Simulation summary

[optB88-vdW//r2SCAN+rVV10] amorphous SiO2 with 4.1 OH per nm², reaction O-H* + Ru(EtCp)(dmpd) → O-Ru(EtCp)* + Hdmpd (Ru(EtCp)(dmpd) = (2,4-dimethylpentadienyl)(ethylcyclopentadienyl)ruthenium) at a full inhibitor layer of trimethoxy(propyl)silane (bound by Si(nPr)(OMe)3 + H* → SiC5H13O2* + CH4O; 2.8 per nm²), 1.45 nm² cell (remark: not checked against measurements; from a constrained structure, not a true saddle; one patch of a glass that a learned potential made; the slab has a lower form): transition-state energy referenced to the reactants at infinite separation = 3.16 eV, activation energy from the adsorbed state = 4.04 eV, ΔE_TS, inhibited minus uninhibited surface, each at its best site = 3.99 eV
[HSE06-D3(BJ)//r2SCAN+rVV10] amorphous Al2O3 with 7.2 OH per nm², reaction O-[C4H12NSi]* + WF6 → O-WF5* + [C4H12NSi]F at a full inhibitor layer of bis(dimethylamino)dimethylsilane (bound by SiMe2(NMe2)2 + H* → SiC4H12N* + C2H7N; 1.8 per nm²), 1.11 nm² cell (remark: not checked against measurements; an unconfirmed saddle; one patch of a glass that a learned potential made; the slab has a lower form): transition-state energy referenced to the reactants at infinite separation = 0.98 eV, activation energy from the adsorbed state = 1.39 eV
[rev-vdW-DF2//r2SCAN+rVV10] clean (0001) surface of ruthenium, reaction [C2H3O2]* + MoO2Cl2 → Cl* + [C2H3O2]MoO2Cl* at a full inhibitor layer of acetic acid (bound by AcOH → C2H3O2* + ½ H2; 7.6 per nm²), less one molecule per cell,, 1.57 nm² cell (remark: not checked against measurements; the top may be a constrained point on the way into the layer): transition-state energy referenced to the reactants at infinite separation = -0.38 eV
[r2SCAN+rVV10] a-Si₃N₄ with 4.3 NH₂/nm² and 4.3 NH/nm², reaction [C2F3O2]* + MoCl5 → Cl* + [C2F3O2]MoCl4 at a full inhibitor layer of CF3COOH (bound by CF3COOH + NH2* → C2O2F3* + NH3; 3.4 per nm²), less one molecule per cell,, 1.16 nm² cell (remark: not checked against measurements; its edge-sharing tetrahedra may be unusually reactive; one patch of a glass that a learned potential made; the slab has a lower form): transition-state energy referenced to the reactants at infinite separation = 1.42 eV, activation energy from the adsorbed state = 2.53 eV, reaction energy to the adsorbed products, relative to the separated reactants = -0.29 eV, reaction energy from the separated reactants to the separated products = 0.25 eV
[r2SCAN+rVV10] clean (110) surface of molybdenum, reaction MoCl5 → MoCl4* + Cl* at a full inhibitor layer of butylphosphonic acid (bound by BuPO3H2 → PC4H10O3* + ½ H2; 5.9 per nm²), less one molecule per cell,, 1.54 nm² cell (remark: not checked against measurements; an unconfirmed saddle; the inhibitors move aside, over an unknown barrier; the reference layer relaxed to a lower form): transition-state energy referenced to the reactants at infinite separation = -0.94 eV
[rev-vdW-DF2//r2SCAN+rVV10] amorphous TiO₂ with 4.1×10¹⁴ OH/cm², reaction [C5H6N]* + Ru(tmm)(CO)3 → [C5H6N]Ru(tmm)(CO)2* + CO (Ru(tmm)(CO)3 = tricarbonyl(trimethylenemethane)ruthenium) at a full inhibitor layer of pyridine (bound by pyridine + H* → C5H6N*; 1.4 per nm²), 1.46 nm² cell (remark: not checked against measurements; from a constrained structure, not a true saddle; one patch of a glass that a learned potential made; the reference layer relaxed to a lower form): transition-state energy referenced to the reactants at infinite separation = 1.95 eV, activation energy from the adsorbed state = 2.55 eV
[ωB97M-V//r2SCAN+rVV10] amorphous WO3 with 4.1 OH per nm² (a model of tungsten's native oxide), reaction O-H* + Ru(tmm)(CO)3 → O-Ru(CO)3(tmm·H)* (Ru(tmm)(CO)3 = tricarbonyl(trimethylenemethane)ruthenium) at a full inhibitor layer of (dimethylamino)trimethylsilane (bound by SiMe3(NMe2) + H* → SiC3H9* + C2H7N; 2.7 per nm²), 1.46 nm² cell (remark: not checked against measurements; a higher saddle may lie on the way; one patch of a glass that a learned potential made): transition-state energy referenced to the reactants at infinite separation = 2.28 eV, activation energy from the adsorbed state = 2.79 eV, ΔE_TS, inhibited minus uninhibited surface, each at its best site = 2.10 eV
[r2SCAN+rVV10] wz-CoO(0001) with 5.7 bridging OH nm⁻², as a model of the native oxide on cobalt, reaction Ru(EtCp)2 → C14H17Ru* + H* (by C-H scission, and then H2O leaves to the gas; Ru(EtCp)2 = bis(ethylcyclopentadienyl)ruthenium) at a full inhibitor layer of acetylacetone (enol) (bound by Hacac + OH* → C5H7O2* + H2O; 2.8 per nm²), less one molecule per cell,, 1.40 nm² cell (remark: not checked against measurements; an unconfirmed saddle): transition-state energy referenced to the reactants at infinite separation = 0.33 eV, activation energy from the adsorbed state = 1.21 eV, ΔE_TS, inhibited minus uninhibited surface, each at its best site = 0.23 eV